tristrontium aluminate (101) in I4/mmm (film thickness 3.7 Å) was studied in DFT (PBEsol), where its ionization potential equals 4.93 eV.
Within r2SCAN meta-GGA, a sheet of PbZnO2 in P4mm (1 layer) (remark: doubtful) is found to have an ionization potential of 3.98 eV.
A two-dimensional crystal of ScLuS2Br2 was studied in r²SCAN+D3(BJ) (remark: doubtful), where its ionization potential equals 7.07 eV.
Within MS-PBEl, a film with its surfaces parallel to the (11-20) planes of CaBa4Te5 (≈10-Å-thick layer, film plane {110} in the underlying cubic frame, outermost Ba exchanged for Pb) is found to have an ionization potential of 5.02 eV.
Within HISS, a two-dimensional crystal of USbAsO6 in Cm (2-layer) (remark: doubtful) is found to have an ionization potential of 6.45 eV.
BiAuCa2 (110) in Fm-3m (film thickness 5.3 Å) was studied in HSE12, where its ionization potential equals 3.38 eV.
Within DFT-LDA, a two-dimensional crystal of ZrSHBr in R3m (4-layer) (remark: doubtful) is found to have an ionization potential of 6.81 eV.
Within TASK, ReMn3O6 (010) in P21/c (film thickness 10.5 Å) (remark: not the ground state; doubtful) is found to have an ionization potential of 4.78 eV.
AlGa2As3 (010) in Cc (film thickness 6.9 Å) was studied in DFT (PBEsol), where its ionization potential equals 5.13 eV.
Within DFT (PBEsol), PdRb2O2 (010) in Cmc21 (film thickness 16.8 Å) is found to have an ionization potential of 1.82 eV.
A film with its surfaces parallel to the (100) planes of Ba2OHI (about 12 Å thick, orientation given in the ordered crystal's axes, with strontium in place of the outermost barium) was studied in HSE06 hybrid DFT, where its ionization potential equals 5.57 eV.
Within HSE06 hybrid DFT, In4RbI5 (100) in I4/m (film thickness 10.9 Å) is found to have an ionization potential of 5.23 eV.
Measurements on CsBr (Pm-3m) find an ionisation energy of 7.29 eV (photoelectric threshold). caesium bromide (10-10) in P63/mmc (film thickness 12.9 Å) was studied in MS2, where its ionization potential equals 4.93 eV.
Within HISS, Ge5Si (010) in P21/m (slab thickness 8.0 Å, H-passivated) is found to have an ionization potential of 5.03 eV.
Within DFT (PBEsol), Na2RbH3 (010) in Immm (film thickness 9.5 Å) is found to have an ionization potential of 3.99 eV.
Within rVV10, a two-dimensional crystal of MgS2C2O6F6 in R-3 (2-layer) is found to have an ionization potential of 8.08 eV.
Zn3HgSe4 (11-20) in P3m1 (film thickness 10.1 Å) was studied in DFT-LDA, where its ionization potential equals 5.74 eV.
WLuO4 (010) in P2/c (film thickness 11.0 Å) was studied in HSE06 hybrid DFT, where its ionization potential equals 3.62 eV.
Within r2SCAN meta-GGA, the (010) surface of Ba2AlSiP in P21/m (17.3 Å film) is found to have an ionization potential of 2.94 eV.
Within MS1, the (010) surface of MgBeCd2Te4 in Cm (8.8 Å film) is found to have an ionization potential of 5.57 eV.
Within HSEsol, the (110) surface of Rb2NaNiF6 in Fm-3m (5.9 Å film) (remark: doubtful: this k-mesh is coarse for a metal) is found to have an ionization potential of 7.99 eV.
Within HISS, HgTlCl3 (010) in Pnma (film thickness 6.4 Å) is found to have an ionization potential of 7.78 eV.
The (110) surface of NaSrAs in F-43m (10.1 Å film) was studied in optB88-vdW, where its ionization potential equals 3.73 eV.
MoYN3 (001) in C2/c (film thickness 5.8 Å) was studied in HISS+SOC, where its ionization potential equals 6.27 eV.